* β-Si3N4(0001) with 6.0 OH and 6.0 NH per nm², carrying the product of O-H* + Mo(C6H6)2 → O-Mo(C6H6)(C6H6·H)*, reaction Mo(C6H6)(C6H6·H)* + H2 → MoH(C6H6)(C6H6·H)* + H* (with that H on an atom that held the fragment), 1.50 nm² cell, gas at 10 Pa: transition-state theory on optB88-vdW//r2SCAN+rVV10 (remark: not checked against measurements; a by-product's leaving isn't counted; a higher saddle may lie on the way; a lower path may exist; a product has no bond to the surface, and might desorb; other bonds change too; the product can fall back, so it assumes a further step that takes 1 s; the slab has a lower form; with estimated vibrations) log10 of the net rate per site in s⁻¹, ignoring competing reactions (150 °C) -7.7, log10 of the net rate per site in s⁻¹, ignoring competing reactions (250 °C) -7.8, log10 of the net rate per site in s⁻¹, ignoring competing reactions (350 °C) -8.3, log10 of the net rate per site in s⁻¹, ignoring competing reactions (450 °C) -8.7
* bare Cu(111), reaction Ru(tmm)(CO)3 → Ru(CO)3* + tmm* (Ru(tmm)(CO)3 = tricarbonyl(trimethylenemethane)ruthenium) at a full inhibitor layer of octylphosphonic acid (bound by OctPO3H2 → PC8H18O3* + ½ H2; 5.4 per nm²), less one molecule per cell,, 1.48 nm² cell, gas at 10 Pa: transition-state theory on rev-vdW-DF2//r2SCAN+rVV10 (remark: not checked against measurements; a surface atom is drawn up, over an unknown barrier; from a constrained structure, not a true saddle; its electronic state is in doubt; the final products' energy is unknown; the inhibitors move aside, over an unknown barrier; the reference layer relaxed to a lower form; with estimated vibrations) log10 of the net rate per site in s⁻¹, ignoring competing reactions (150 °C) -39.5, log10 of the net rate per site in s⁻¹, ignoring competing reactions (250 °C) -32.0, log10 of the net rate per site in s⁻¹, ignoring competing reactions (350 °C) -26.9
* amorphous Ta$_2$O$_5$ with 4.7 OH per nm², carrying the product of O-H* + MoOF$_4$ → O-MoOF$_3$* + HF, reaction MoOF3* + H2 → MoHOF2* + HF, 1.27 nm² cell, gas at 10 Pa: transition-state theory on rev-vdW-DF2//r2SCAN+rVV10 (remark: not checked against measurements; an unconfirmed saddle; one patch of a glass that a learned potential made; the precursor's own reaction is doubtful; the slab has a lower form; with estimated vibrations) log10 of the net rate per site in s⁻¹, ignoring competing reactions (150 °C) -12.6, log10 of the net rate per site in s⁻¹, ignoring competing reactions (250 °C) -9.4, log10 of the net rate per site in s⁻¹, ignoring competing reactions (350 °C) -7.3, log10 of the net rate per site in s⁻¹, ignoring competing reactions (450 °C) -5.9
* amorphous MoO3 with 4.1 OH per nm² (a model of molybdenum's native oxide), reaction [C2H3O2]* + MoO2Cl2 → Cl* + [C2H3O2]MoO2Cl* at a full inhibitor layer of acetic acid (bound by AcOH + OH* → C2H3O2* + H2O; 4.1 per nm²), less one molecule per cell,, 1.46 nm² cell, gas at 10 Pa: transition-state theory on rev-vdW-DF2//r2SCAN+rVV10 (remark: not checked against measurements; a structure isn't fully relaxed; from a constrained structure, not a true saddle; one patch of a glass that a learned potential made; the product can fall back, so it assumes a further step that takes 1 s; the reference layer relaxed to a lower form; with estimated vibrations) log10 of the net rate per site in s⁻¹, ignoring competing reactions (250 °C) -8.0, log10 of the net rate per site in s⁻¹, ignoring competing reactions (400 °C) -9.4, log10 of the net rate per site in s⁻¹, ignoring competing reactions (550 °C) -10.2
* bare TiN(100), reaction C2H5S* + H2 → C2H6S + H* at a full inhibitor layer of diethyl sulfide (bound by Et2S → C2H5S* + C2H5*; 2.2 per nm²), 1.78 nm² cell, gas at 10 Pa: transition-state theory on r2SCAN+rVV10 (remark: this method missed its lab check on layers' densities and losses) log10 of the net rate per site in s⁻¹, ignoring competing reactions (150 °C) -11.7, log10 of the net rate per site in s⁻¹, ignoring competing reactions (250 °C) -8.1, log10 of the net rate per site in s⁻¹, ignoring competing reactions (350 °C) -5.7, log10 of the net rate per site in s⁻¹, ignoring competing reactions (450 °C) -3.9
* monoclinic ZrO$_2$($\bar{1}$11), hydroxylated (4.5 bridging OH per nm²), reaction MoCl5 → MoCl4* + Cl* at a full inhibitor layer of trimethoxy(propyl)silane (bound by Si(nPr)(OMe)3 + H* → SiC5H13O2* + CH4O; 2.3 per nm²), less one molecule per cell,, 1.33 nm² cell, gas at 10 Pa: transition-state theory on HSE06-D3(BJ)//r2SCAN+rVV10 (remark: not checked against measurements; from a constrained structure, not a true saddle; in the adsorbed product the ligand only bridges to the surface; no saddle was found; other bonds change too; with estimated vibrations) log10 of the net rate per site in s⁻¹, ignoring competing reactions (250 °C) 4.1, log10 of the net rate per site in s⁻¹, ignoring competing reactions (400 °C) 4.1, log10 of the net rate per site in s⁻¹, ignoring competing reactions (550 °C) 4.0
* bare W(110), reaction C4H10N* + H2 → BuNH2 + H* at a full inhibitor layer of butylamine (bound by BuNH2 → C4H10N* + ½ H2; 6.1 per nm²), 1.48 nm² cell, gas at 10 Pa: transition-state theory on rev-vdW-DF2//r2SCAN+rVV10 (remark: r2SCAN+rVV10 missed its lab check on layers' densities and losses; a higher saddle may lie on the way; the loss may only thin the layer) log10 of the net rate per site in s⁻¹, ignoring competing reactions (150 °C) -8.4, log10 of the net rate per site in s⁻¹, ignoring competing reactions (250 °C) -4.2, log10 of the net rate per site in s⁻¹, ignoring competing reactions (350 °C) -1.7, log10 of the net rate per site in s⁻¹, ignoring competing reactions (450 °C) -0.9
* unpassivated a-HfO$_2$ slab without adsorbates, reaction Mo(CO)6 → Mo(CO)5* + CO, 1.19 nm² cell, gas at 10 Pa: transition-state theory on r2SCAN+rVV10 (remark: this method missed its lab check on sticking probabilities; one patch of a glass that a learned potential made) log10 of the net rate per site in s⁻¹, ignoring competing reactions (150 °C) 1.1, log10 of the net rate per site in s⁻¹, ignoring competing reactions (250 °C) 0.8, log10 of the net rate per site in s⁻¹, ignoring competing reactions (350 °C) 0.5, log10 of the net rate per site in s⁻¹, ignoring competing reactions (450 °C) 0.3
* Si(100)-(2×1):Cl with one Cl per dimer atom, reaction Cl* + MoOCl4 → MoOCl5* (bound by one of its O in the place of that Cl), 1.18 nm² cell, gas at 10 Pa: transition-state theory on r2SCAN+rVV10 (remark: this method missed its lab check on sticking probabilities; the product can fall back, so it assumes a further step that takes 1 s; with estimated vibrations) log10 of the net rate per site in s⁻¹, ignoring competing reactions (150 °C) -13.0, log10 of the net rate per site in s⁻¹, ignoring competing reactions (250 °C) -12.9, log10 of the net rate per site in s⁻¹, ignoring competing reactions (350 °C) -12.9, log10 of the net rate per site in s⁻¹, ignoring competing reactions (450 °C) -12.8
* 4H-SiC(0001) surface with one OH group bonded to each topmost Si, reaction O-H* + Ru(dmbd)(CO)3 → O-Ru(CO)3(dmbd·H)* (Ru(dmbd)(CO)3 = tricarbonyl(2,3-dimethylbutadiene)ruthenium), 0.98 nm² cell, gas at 10 Pa: transition-state theory on optB88-vdW//r2SCAN+rVV10 (remark: r2SCAN+rVV10 missed its lab check on sticking probabilities; on the hexagonally stacked one of this polytype's two terraces; the product can fall back, so it assumes a further step that takes 1 s; with estimated vibrations) log10 of the net rate per site in s⁻¹, ignoring competing reactions (150 °C) -23.8, log10 of the net rate per site in s⁻¹, ignoring competing reactions (250 °C) -22.4, log10 of the net rate per site in s⁻¹, ignoring competing reactions (350 °C) -21.4, log10 of the net rate per site in s⁻¹, ignoring competing reactions (450 °C) -20.6
* bare Mo(110), reaction MoCl5 → MoCl4* + Cl* at a full inhibitor layer of octylphosphonic acid (bound by OctPO3H2 → PC8H18O3* + ½ H2; 5.9 per nm²), 1.54 nm² cell, gas at 10 Pa: transition-state theory on optB88-vdW//r2SCAN+rVV10 (remark: not checked against measurements; from a constrained structure, not a true saddle; the adsorbed precursor is ionized, so this holds only at about one per cell; the final products' energy is unknown; with estimated vibrations) log10 of the net rate per site in s⁻¹, ignoring competing reactions (250 °C) -73.3, log10 of the net rate per site in s⁻¹, ignoring competing reactions (400 °C) -57.3, log10 of the net rate per site in s⁻¹, ignoring competing reactions (550 °C) -47.0
* bare Ru(0001) slab, reaction [C2H3O2]* + Ru(cymene)(chd) → [C2H3O2]Ru(cymene)* + chd (Ru(cymene)(chd) = (1,3-cyclohexadiene)(p-cymene)ruthenium) at a full inhibitor layer of acetic acid (bound by AcOH → C2H3O2* + ½ H2; 7.6 per nm²), 1.57 nm² cell, gas at 10 Pa: transition-state theory on rev-vdW-DF2//r2SCAN+rVV10 (remark: not checked against measurements; a spectator ligand has slipped on or left its metal; from a constrained structure, not a true saddle; the constraint may raise the top; with estimated vibrations) log10 of the net rate per site in s⁻¹, ignoring competing reactions (150 °C) -34.6, log10 of the net rate per site in s⁻¹, ignoring competing reactions (250 °C) -28.5
* amorphous Al2O3 with 7.2 OH per nm², reaction O-H* + MoO2Cl2 → O-MoO2Cl* + HCl at a full inhibitor layer of butylsilane (bound by SiH3(nBu) + H* → SiC4H11* + H2; 2.7 per nm²), 1.11 nm² cell, gas at 10 Pa: transition-state theory on optB88-vdW//r2SCAN+rVV10 (remark: not checked against measurements; one patch of a glass that a learned potential made; the slab has a lower form; with estimated vibrations) log10 of the net rate per site in s⁻¹, ignoring competing reactions (250 °C) 3.4, log10 of the net rate per site in s⁻¹, ignoring competing reactions (400 °C) 2.5, log10 of the net rate per site in s⁻¹, ignoring competing reactions (550 °C) 1.9
* amorphous SiO2 with 4.1 OH per nm², reaction O-H* + Ru(tmm)(CO)3 → O-Ru(CO)3(tmm·H)* (Ru(tmm)(CO)3 = tricarbonyl(trimethylenemethane)ruthenium) at a full inhibitor layer of 1,3-diisopropylimidazol-2-ylidene (bound by IiPr + H* → C9H17N2*; 0.7 per nm²), 1.45 nm² cell, gas at 10 Pa: transition-state theory on ωB97M-V//r2SCAN+rVV10 (remark: not checked against measurements; one patch of a glass that a learned potential made; the product can fall back, so it assumes a further step that takes 1 s; the slab has a lower form; with estimated vibrations) log10 of the net rate per site in s⁻¹, ignoring competing reactions (150 °C) -7.7, log10 of the net rate per site in s⁻¹, ignoring competing reactions (250 °C) -6.8, log10 of the net rate per site in s⁻¹, ignoring competing reactions (350 °C) -7.8
* disordered RuO2 layer on Ru(0001), with 3.8 OH per nm² (a model of ruthenium's native oxide), reaction [C4H9S]* + MoCl5 → Cl* + [C4H9S]MoCl4 at a full inhibitor layer of butanethiol (bound by BuSH + OH* → C4H9S* + H2O; 3.8 per nm²), 1.57 nm² cell, gas at 10 Pa: transition-state theory on optB88-vdW//r2SCAN+rVV10 (remark: not checked against measurements; an unconfirmed saddle; its electronic state is in doubt; one patch of a glass that a learned potential made; the adsorbed precursor is ionized, so this holds only at about one per cell; with estimated vibrations) log10 of the net rate per site in s⁻¹, ignoring competing reactions (250 °C) 1.3, log10 of the net rate per site in s⁻¹, ignoring competing reactions (400 °C) 2.3, log10 of the net rate per site in s⁻¹, ignoring competing reactions (550 °C) 2.9
* bare cubic TaN(100), distorted, reaction [C6H6N]* + Ta(NMe2)5 → NMe2* + [C6H6N]Ta(NMe2)4* (Ta(NMe2)5 = pentakis(dimethylamido)tantalum) at a full inhibitor layer of aniline (bound by aniline → C6H6N* + ½ H2; 3.9 per nm²), less one molecule per cell,, 1.54 nm² cell, gas at 10 Pa: transition-state theory on r2SCAN+rVV10 (remark: not checked against measurements; from a constrained structure, not a true saddle; its electronic state is in doubt; the final products' energy is unknown; the ideal slab's distortion is peculiar to this cell; with estimated vibrations) log10 of the net rate per site in s⁻¹, ignoring competing reactions (150 °C) -65.0, log10 of the net rate per site in s⁻¹, ignoring competing reactions (250 °C) -53.7, log10 of the net rate per site in s⁻¹, ignoring competing reactions (350 °C) -46.0
* bare Pt(111), reaction Ru(tmm)(CO)3 → Ru(tmm)(CO)2* + CO* (Ru(tmm)(CO)3 = tricarbonyl(trimethylenemethane)ruthenium) at a full inhibitor layer of pyridine (bound by pyridine → C5H4N* + ½ H2; 4.2 per nm²), 1.67 nm² cell, gas at 10 Pa: transition-state theory on optB88-vdW//r2SCAN+rVV10 (remark: not checked against measurements; an unconfirmed saddle; with estimated vibrations) log10 of the net rate per site in s⁻¹, ignoring competing reactions (150 °C) -16.7, log10 of the net rate per site in s⁻¹, ignoring competing reactions (250 °C) -13.9, log10 of the net rate per site in s⁻¹, ignoring competing reactions (350 °C) -11.9
* OH-covered wurtzite CoO(0001) (5.7 bridging OH/nm²) as a model for the native oxide on Co, reaction C3H9OSi* + H2 → C3H10OSi + H* at a full inhibitor layer of (dimethylamino)trimethylsilane (bound by SiMe3(NMe2) + H* → SiC3H9* + C2H7N; 2.8 per nm²), 1.40 nm² cell, gas at 10 Pa: transition-state theory on rev-vdW-DF2//r2SCAN+rVV10 (remark: r2SCAN+rVV10 missed its lab check on layers' densities and losses; this method nearly closes the oxide's gap) log10 of the net rate per site in s⁻¹, ignoring competing reactions (150 °C) -6.7, log10 of the net rate per site in s⁻¹, ignoring competing reactions (250 °C) -3.8, log10 of the net rate per site in s⁻¹, ignoring competing reactions (350 °C) -2.0, log10 of the net rate per site in s⁻¹, ignoring competing reactions (450 °C) -1.1
* Si$_{0.5}$Ge$_{0.5}$(100)-2×1 surface with one hydrogen atom bonded to each end of every dimer, reaction MoO2Cl2 → MoO2Cl2* (in which the surface's Ge-Si bond parts), 1.22 nm² cell, gas at 10 Pa: transition-state theory on rev-vdW-DF2//r2SCAN+rVV10 (remark: this method missed its lab check on sticking probabilities; a spin crossing wasn't calculated; a structure isn't fully relaxed; one random arrangement of the alloy; the product can fall back, so it assumes a further step that takes 1 s; with estimated vibrations) log10 of the net rate per site in s⁻¹, ignoring competing reactions (150 °C) -6.9, log10 of the net rate per site in s⁻¹, ignoring competing reactions (250 °C) -5.7, log10 of the net rate per site in s⁻¹, ignoring competing reactions (350 °C) -6.0, log10 of the net rate per site in s⁻¹, ignoring competing reactions (450 °C) -6.9